First-principles data

Crystal, Symmetry, Functional, Result
Pd9Sn2Te, P4/mmm, r2SCAN meta-GGA, reflectance (450 nm) 62 %; reflectance (550 nm) 63 %; reflectance (633 nm) 64 %; reflectance (650 nm) 63 %
BaGa12Ge4, No. 204, r2SCAN meta-GGA, colour CIELAB (L*) 85; colour CIELAB (a*) 1; colour CIELAB (b*) -1; colour CIELAB (C*) 1